Calculated properties

r2SCAN run on LaAuZn2In (space group I-4m2, tetragonal), Mg atom occupying an In lattice site, on 1 of 5 sublattice sites finished: lattice constant a = 4.394 Å, lattice constant c = 11.08 Å, mean distance from the doped site to its 4 nearest neighbours = 2.691 Å, change in volume per atom = -0.164 %
HSE06 run on Ir2CuPd (space group F222, orthorhombic) finished: calculated band gap = 0.00 eV
SOGGA11 run on LuScMnFe3C4 (space group C2, monoclinic) finished: calculated band gap = 0.00 eV
r2SCAN run on SrIrIn2, (001) film, about 8 Å thick (remark: doubtful) finished: density of states within about 0.2 eV of the Fermi level = 0.519 states/eV per atom
DD-r2SCANH run on K3WO3F3 (space group R3, rhombohedral), neutral missing O atom, 30-atom supercell finished: calculated gap between filled and empty levels = 4.704 eV
r2SCAN run on CaVAs2O8 (space group C2/m) finished: net moment = 0.08 μB per atom
BLYP run on ditantalum pentoxide (space group Cmcm, orthorhombic), neutral H interstitial, 42-site supercell, μ_O at the O-rich limit (remark: doubtful: it includes the strain energy of another functional's geometry) finished: defect formation energy = 0.48 eV
BEEF-vdW run on Sc5SiS5 (space group C2/m, monoclinic) (remark: doubtful: it includes the strain energy of another functional's geometry) finished: energy of formation = -1.76 eV per atom
r2SCAN run on La2Pt3Zn4In (space group P-4m2, tetragonal), neutral In on the La site, 30-atom supercell finished: mean outward shift of the defect site's first shell of neighbours = -0.018 Å, largest shift of a host atom = 0.129 Å
PBEsol run on Y3ScAl4O12 (space group Pm, monoclinic) (remark: doubtful) finished: mean electron mass = 4.14 electron masses
r2SCAN run on W2MoVTe8 (space group P3m1), Sb substituting for Te (site 3 of 8), 1 in 24 finished: net spin moment of the cell = 4 μB, largest spin moment on one atom = 1.430 μB
r2SCAN run on CaY2O4 (space group Cmcm) finished: density = 4.734 g/cm³, mean distance to the nearest neighbour = 2.253 Å, lattice constant a = 3.302 Å, lattice constant b = 11.00 Å, lattice constant c = 10.89 Å, mean distance from Ca to its 6 nearest neighbours = 2.492 Å
DD-RSH-CAM run on potassium metatantalate (space group C2/m, monoclinic), neutral Li interstitial, 30-atom supercell (remark: doubtful: differences from other cells or methods may come from unequal k-meshes, smearings or other settings) finished: largest spin moment on one atom = 0.392 μB
HSE06 run on (110)-oriented TaRh5Ga4 surface (space group P4/mmm, tetragonal), t_film = 6.2 Å finished: work function = 4.59 eV
LDA run on CaMg2Cu4 (space group I4/mmm, tetragonal) (remark: doubtful: it includes the strain energy of another functional's geometry) finished: energy of formation = -0.03 eV per atom
HSE06 run on NiS6F2 (space group P-1, triclinic) finished: calculated band gap = 2.52 eV
PET-OMat-S+D3(BJ) (machine-learned potential) run on ordered Cd0.5Hg0.5Te (space group P3_121, trigonal), Sb atom occupying a Hg lattice site, on 1 of 9 sublattice sites finished: substitution energy = 0.62 eV
r2SCAN run on (11-20)-oriented TiNb3CN3 surface (space group R3m, rhombohedral), t_film = 4.6 Å finished: mean distance to the nearest neighbour = 2.044 Å, distance between the film's outermost nuclei = 3.237 Å, shortest distance between two atoms = 1.981 Å
HSE06 run on Ba2Sr3Ca (space group Amm2) finished: bulk modulus = 10 GPa
PET-MAD-S 1.6 (machine-learned potential) run on Al4AsPSb2 (space group P2/m) finished: volume = 20.3 Å³ per atom
HSE06 run on Au5Cu4 (space group I4/mmm, tetragonal) finished: density of states within about 0.2 eV of the Fermi level = 0.227 states/eV per atom
MACE-MPA-0 (machine-learned potential) run on MnFe3Pt4Ni8 (space group Pmm2, orthorhombic) finished: bulk modulus = 206 GPa
PBEsol run on ordered Sn0.25Si0.25Ge0.5 (space group Pmc2_1, orthorhombic), neutral missing Ge atom (site 4 of 4), 32-atom cell, chemical potentials of the pure elements (remark: doubtful) finished: defect formation energy = 1.35 eV
HSE06 run on LaO2 (space group Amm2) finished: calculated band gap = 4.28 eV
r2SCAN run on CdIrAlSn (space group Cmc2_1, orthorhombic) finished: energy of formation = -0.32 eV per atom
HSE06 run on ScInGaN3 (space group C2, monoclinic) finished: calculated widest gap near the Fermi level = 3.065 eV, calculated gap between filled and empty levels = 3.065 eV
PBEsol run on Y6GaSb2 (space group P-62m, hexagonal) finished: density of states within about 0.2 eV of the Fermi level = 1.689 states/eV per atom, shear modulus (Hill average) = 33.56 GPa, Young's modulus (Hill average) = 85.72 GPa, elastic constant C11 = 110.3 GPa, elastic constant C12 = 50.19 GPa, elastic constant C13 = 43.49 GPa
r2SCAN run on BaH2SiP4O14 (space group P-1) finished: calculated widest gap near the Fermi level = 6.666 eV, calculated gap between filled and empty levels = 6.666 eV
PBEsol run on FrK2Ag3Bi2 (space group R-3m) finished: shear modulus (Hill average) = 11.31 GPa, Young's modulus (Hill average) = 28.48 GPa, elastic constant C11 = 34.14 GPa, elastic constant C12 = 13.26 GPa, elastic constant C13 = 13.46 GPa, elastic constant C33 = 28.88 GPa
LDA run on TaMoRu3Pt3 (space group P-6m2), Pd substituting for Pt, 1 in 9 (remark: doubtful: it includes the strain energy of another functional's geometry) finished: substitution energy = 0.46 eV
r2SCAN run on Cu3AsS4 (space group P-43m, cubic), Co atom occupying a Cu lattice site, on 1 of 12 sublattice sites (remark: doubtful) finished: substitution energy = -0.12 eV
N12 run on Ti2NiP (space group P2_1/m, monoclinic) finished: energy of formation = -1.02 eV per atom